First-principles data

Task: estimate the PET-OMat-S (machine-learned potential) result for TiW4 (R-3m).
Answer: mean atomic volume 16.1 A^3/atom

Task: estimate the PBE+D3 result for ordered InP0.5As0.5 (Pca2_1, orthorhombic).
Answer: formation energy from the elements -0.16 eV/atom